Calculated properties

| Compound | Symmetry | Theory | Result |
|---|---|---|---|
| Sm(CN₂)Cl | P2₁/m, #11 | r2SCAN shifted to the HSE06 gap | refractive index at 589 nm (at 19° from c) 1.97; refractive index at 589 nm (along b) 1.98; refractive index at 589 nm (at 10° from a) 2.46 |
| PrBr₂Cl | P2₁/m, #11 | r2SCAN+rVV10 shifted to the HSE06 gap | refractive index at 589 nm (at 28° from a) 2.05; refractive index at 589 nm (at 54° from c) 2.09; refractive index at 589 nm (along b) 2.11 |
| Sr₄Ta₂O₉ | P3̄c1, #165 | r2SCAN shifted to the HSE06 gap | refractive index at 589 nm (across c) 1.93; refractive index at 589 nm (along c) 1.87 |
| SmCuW₂O₈ | P1̄, #2 | r2SCAN shifted to the HSE06 gap | refractive index at 589 nm (nearly perpendicular to the ab plane) 2.19; refractive index at 589 nm (at 17° from b) 2.36; refractive index at 589 nm (at 20° from a) 2.48 |
| BaAl₂Te₄ | I422, #97 | r2SCAN+rVV10 shifted to the HSE06 gap | refractive index at 589 nm (across c) 2.66; refractive index at 589 nm (along c) 2.87 |
| Ag₂ZrCl₆ | R3̄, #148 | r2SCAN+rVV10 shifted to the HSE06 gap | refractive index at 589 nm (across c) 2.07; refractive index at 589 nm (along c) 2.05 |
| olivine-type CaYbInS₄ | - | r2SCAN+rVV10 shifted to the HSE06 gap | refractive index at 589 nm (along a) 2.83; refractive index at 589 nm (along b) 3.11; refractive index at 589 nm (along c) 2.61 |
| TbTeI | Pmmn | r2SCAN+rVV10 shifted to the HSE06 gap | refractive index at 589 nm (along a) 2.76; refractive index at 589 nm (along b) 3.00; refractive index at 589 nm (along c) 2.56 |
| NaLiTeCl6 | P-31c | r2SCAN shifted to the HSE06 gap with spin–orbit coupling | refractive index at 589 nm (across c) 2.18; refractive index at 589 nm (along c) 2.15 |
| wakefieldite (cerium vanadate) | - | r2SCAN+U shifted to the HSE06 gap | refractive index at 589 nm (across c) 2.11; refractive index at 589 nm (along c) 2.35 |
| NaZrVO₅ | C2/c, #15 | r2SCAN shifted to the HSE06 gap | refractive index at 589 nm (at 14° from a) 1.97; refractive index at 589 nm (along b) 2.02; refractive index at 589 nm (at 10° from c) 2.08 |
| Sr₆Bi₃P | P2₁/c, #14 | r2SCAN+rVV10 shifted to the HSE06 gap | refractive index at 589 nm (along a) 3.52; refractive index at 589 nm (along b) 3.79; refractive index at 589 nm (perpendicular to the ab plane) 3.83 |